Computed values

TiAlN$_{2}$ in No. 141, one Br atom captured by the N monovacancy
functional: r²SCAN+rVV10 on rescaled r²SCAN geometries
remark: not checked against measurements; the small cell strains the interstitial, raising its energy
log10 of the vacancy-to-host-atom ratio at which half of the bromine is trapped at 100 °C: -85.1
log10 of the vacancy-to-host-atom ratio at which half of the bromine is trapped at 400 °C: -47.0
log10 of the vacancy-to-host-atom ratio at which half of the bromine is trapped at 800 °C: -29.4